Simulation summary

r²SCANh run on KLa12Ag3Ge4S28 [No. 143] finished: magnetic moment = 0.00 μB per atom
r²SCAN run on ScFe6Al6 [Immm] finished: root mean square Fermi velocity = 3.73 10⁵ m/s, a-axis plasma energy ħω_p = 2.29 eV, Drude plasma frequency for E ∥ b = 4.75 eV, c-axis plasma frequency = 2.51 eV
r²SCAN+rVV10 run on KY2AgS4 [No. 63] finished: crystallographic density Dx = 3.99 g cm⁻³, formation energy ΔEcp relative to the most competing phases = 26 meV atom⁻¹, cohesive energy = 4.99 eV/atom
r²SCAN run on Fe3Ge [Fm-3m], (311) surface finished: surface energy γ = 1.77 J m-2
the study of a defect (r²SCAN+rVV10, against HSE06's band edges) run on luzonite-type In3GaAs4 [No. 215], iron in an interstitial position finished: energy of formation of the defect with the Fermi energy at the gap centre, in the growth limit that favours it = 1.86 eV, midgap interstitial formation energy E_form relative to the elemental phase = 1.86 eV
r²SCAN+rVV10 run on TmNi3As2 [No. 59] finished: crystallographic density Dx = 9.60 g cm⁻³, formation energy ΔEcp relative to the most competing phases = -4 meV atom⁻¹, total density of states (TDOS) at EF = 0.55 per eV per atom
r²SCAN, against HSE06's band edges run on Ag2HgSiSeS3 [No. 8], silicon antisite on the selenium site finished: donor energy level below the bottom of the conduction band = 1.00 eV, acceptor energy level EA measured from the top of the valence band = 1.33 eV, min(ET − EV, EC − ET) for the deepest defect level = 0.34 eV
HSEsol run on Mg23HgZn8Te32 [P-42m] finished: magnetic moment = 0.00 μB per atom